Calculated properties

LAK ΔSCF on r²SCAN geometries run on amorphous InGaZnO4 of low density (5.24 g/cm³), Zn atom (with a share of the trapped electrons; neighbours O at 1.90, 1.93, 1.97 and 2.24 Å; nearest metal Ga at 3.19 Å; 2.46 Å from the defect) at an O vacancy (charge 0; the missing O was bonded to 2 In and 2 Zn; nearest metals In at 1.8 Å, In at 2.2 Å, Zn at 2.5 Å and Zn at 2.6 Å) (remark: not checked against measurements; a learned potential made the glass) finished: Zn 2p BE shift vs. mean Zn BE of the defect-free film = 0.34 eV